According to DFT (r2SCAN), NaBiO3 (C2/m, #12) has a shortest distance from Bi to another atom of 2.111 Å. At the DFT (PBEsol) level, monoclinic BaBiO3 (C2/m, #12) shows a shortest distance from Bi to another atom of 2.145 Å. According to DFT (PBEsol), BiVSe4 (P21/m, #11) (P21/m before relaxation) has a shortest distance from Bi to another atom of 2.754 Å. At the DFT (PBEsol) level, monoclinic Ba2BiTaO6 shows a shortest distance from Bi to another atom of 2.337 Å.